DFT results

DFT-r2SCAN predicts that the sodium palladium fluoride Na₆PdF₈ (Fm3̄m) has a net magnetic moment μ of 0.00 μ_B/atom.

DFT-r2SCAN predicts that V₅Cr₆Al intermetallic (Immm) has a net magnetic moment μ of 0.58 μ_B/atom.

r2SCAN+U+rVV10 predicts that the potassium lithium titanium chloride KLi₂TiCl₆ (P1̄) has a net magnetic moment μ of 0.10 μ_B/atom.

DFT-r2SCAN predicts that TiCr6P4 (P-6m2) has a net magnetic moment μ of 0.00 μ_B/atom.

r2SCAN+U predicts that Sr₂Mn(BO₃)₂ (C2/m) has a net magnetic moment μ of 0.00 μ_B/atom.

DFT-r2SCAN gives Sc₃CoAg intermetallic (Fmmm) a net magnetic moment μ of 0.00 μ_B/atom.

DFT-r2SCAN predicts that Fe₅Co₂Ni₃ intermetallic (C2/m) has a net magnetic moment μ of 2.08 μ_B/atom.

r2SCAN+rVV10 predicts that GdTeCl (P4/nmm) has a net magnetic moment μ of 0.00 μ_B/atom.